Calculated properties

We ran DFT (r2SCAN) on Ac3ScP2N6 in P-3m1, No. 164 and found that its electrons per atom (filled shells, P 3p) is 1.9, its band centre from the valence band top (filled shells, P 3p) is -4.55 eV, its electrons per atom (filled shells, N 2p) is 4.1 and its band centre from the valence band top (filled shells, N 2p) is -3.27 eV.
We ran DFT (r2SCAN) on Ta4W3Ru in Pmmm, No. 47 and found that its electrons per atom (filled shells, Ta 5d) is 3.9, its band centre from the Fermi level (filled shells, Ta 5d) is -2.53 eV, its electrons per atom (filled shells, W 5d) is 5.0, its band centre from the Fermi level (filled shells, W 5d) is -2.24 eV, its electrons per atom (filled shells, Ru 4d) is 7.3 and its band centre from the Fermi level (filled shells, Ru 4d) is -3.13 eV.
We ran r2SCAN+U on Bi2NiMnO6 in C2/c, No. 15 and found that its electrons per atom (filled shells, Mn 3d) is 4.8, its band centre from the valence band top (filled shells, Mn 3d) is -4.17 eV, its electrons per atom (filled shells, O 2p) is 5.0 and its band centre from the valence band top (filled shells, O 2p) is -2.98 eV.
When La6CoIn2C in R-3, No. 148 is calculated with DFT (r2SCAN), the electrons per atom (filled shells, La 5d) is 2.0, the band centre from the Fermi level (filled shells, La 5d) is -1.75 eV, the electrons per atom (filled shells, La 4f) is 0.2, the band centre from the Fermi level (filled shells, La 4f) is -1.36 eV, the electrons per atom (filled shells, Co 3d) is 8.0 and the band centre from the Fermi level (filled shells, Co 3d) is -1.88 eV.
We ran DFT (r2SCAN) on Zr6MoIn5 in P2/m, No. 10 and found that its electrons per atom (filled shells, In 5p) is 2.3 and its band centre from the Fermi level (filled shells, In 5p) is -2.55 eV.
When Na2ZnInF8 in P2/m is calculated with DFT (r2SCAN), the electrons per atom (filled shells, F 2p) is 5.7 and the band centre from the valence band top (filled shells, F 2p) is -1.27 eV.
We ran r2SCAN+rVV10 on Rb2HgAuI6 in C2/m, No. 12 and found that its electrons per atom (filled shells, Rb 4p) is 6.0, its band centre from the valence band top (filled shells, Rb 4p) is -11.04 eV, its electrons per atom (filled shells, Hg 5d) is 9.9, its band centre from the valence band top (filled shells, Hg 5d) is -7.37 eV, its electrons per atom (filled shells, Au 5d) is 9.5 and its band centre from the valence band top (filled shells, Au 5d) is -4.04 eV.
We ran DFT (r2SCAN) on CoIn2 in P4/mmm, No. 123 and found that its electrons per atom (filled shells, Co 3d) is 8.0, its band centre from the Fermi level (filled shells, Co 3d) is -1.95 eV, its electrons per atom (filled shells, In 5s) is 1.1, its band centre from the Fermi level (filled shells, In 5s) is -6.25 eV, its electrons per atom (filled shells, In 5p) is 2.1 and its band centre from the Fermi level (filled shells, In 5p) is -3.74 eV.
When Ba3Mn2V4O14F2 in C2/m is calculated with r2SCAN+U, the electrons per atom (filled shells, O 2p) is 4.9, the band centre from the valence band top (filled shells, O 2p) is -2.80 eV, the electrons per atom (filled shells, F 2p) is 5.8 and the band centre from the valence band top (filled shells, F 2p) is -3.75 eV.
We ran r2SCAN+U on Ag2CrH2F8 in C2/m, No. 12 and found that its electrons per atom (filled shells, F 2p) is 5.6 and its band centre from the Fermi level (filled shells, F 2p) is -4.00 eV.
We ran r2SCAN+U on NaNp2F9 in Pnma, No. 62 and found that its electrons per atom (filled shells, Np 6d) is 1.1, its band centre from the valence band top (filled shells, Np 6d) is -4.52 eV, its electrons per atom (filled shells, Np 5f) is 3.5, its band centre from the valence band top (filled shells, Np 5f) is -0.86 eV, its electrons per atom (filled shells, F 2p) is 5.5 and its band centre from the valence band top (filled shells, F 2p) is -3.35 eV.
We ran r2SCAN+rVV10 on C19H14BrNO5 in P21, No. 4 and found that its electrons per atom (filled shells, N 2p) is 1.9, its band centre from the valence band top (filled shells, N 2p) is -7.96 eV, its electrons per atom (filled shells, Br 4p) is 5.0 and its band centre from the valence band top (filled shells, Br 4p) is -2.03 eV.
When C10H11BrN3O3Re in P-1, No. 2 is calculated with r2SCAN+rVV10, the electrons per atom (filled shells, N 2p) is 3.4, the band centre from the valence band top (filled shells, N 2p) is -5.71 eV, the electrons per atom (filled shells, H 1s) is 0.6, the band centre from the valence band top (filled shells, H 1s) is -5.58 eV, the electrons per atom (filled shells, Br 4p) is 5.6 and the band centre from the valence band top (filled shells, Br 4p) is -1.40 eV.
When BaCuAl2 in R-3m, No. 166 is calculated with DFT (r2SCAN), the electrons per atom (filled shells, Ba 5p) is 6.0, the band centre from the Fermi level (filled shells, Ba 5p) is -13.96 eV, the electrons per atom (filled shells, Cu 3d) is 9.7, the band centre from the Fermi level (filled shells, Cu 3d) is -3.58 eV, the electrons per atom (filled shells, Al 3p) is 2.7 and the band centre from the Fermi level (filled shells, Al 3p) is -2.66 eV.
When ScMgNb in P4/nmm, No. 129 is calculated with DFT (r2SCAN), the electrons per atom (filled shells, Sc 3d) is 1.9, the band centre from the Fermi level (filled shells, Sc 3d) is -1.20 eV, the electrons per atom (filled shells, Nb 4d) is 4.4 and the band centre from the Fermi level (filled shells, Nb 4d) is -1.60 eV.
When Fe2ICl6 in C2/c, No. 15 is calculated with r2SCAN+U+rVV10, the electrons per atom (filled shells, Fe 3d) is 5.9, the band centre from the Fermi level (filled shells, Fe 3d) is -7.03 eV, the electrons per atom (filled shells, I 5p) is 5.0, the band centre from the Fermi level (filled shells, I 5p) is -1.67 eV, the electrons per atom (filled shells, Cl 3p) is 5.5 and the band centre from the Fermi level (filled shells, Cl 3p) is -3.35 eV.